DFT results

| formula | space group | method | remark | result |
|---|---|---|---|---|
| OsBa2N4 | No. 11 | r2SCAN | - | volume 20 Å³ per atom |
| TaHoCa2O6 | No. 14 | r2SCAN | - | density 6.68 g/cm³; energy above competing phases -1 meV/atom |
| TiBiSbO6 | No. 163 | r2SCAN | without LO-TO splitting | top optical phonon 692 cm⁻¹ |
| TaWO7Cl | No. 2 | r2SCAN+rVV10 | - | net moment 0.0 μB per atom |